LAK on r2SCAN geometries gives a Zn atom (bonded to 4 O at 1.93 to 2.11 Å) in underdense amorphous InGaZnO4 of density 5.24 g/cm³ (non-defective cell, melt-quench realization 8) (remark: such values missed their lab check; a learned potential made the glass) a ⁶⁷Zn NMR quadrupolar coupling parameter C_Q of 18.4 MHz.